[SevenNet-0 (machine-learned potential)] GaBN2 (space group P3m1), (11-20) surface, 8.6 Å film: surface energy σ = 0.33 J/m^2
[HSE06] Y6C3Se2 (space group C2/m), neutral Se vacancy, 33-atom cell, from the pure elements (remark: doubtful: it includes the strain energy of another functional's geometry): E_f = 4.44 eV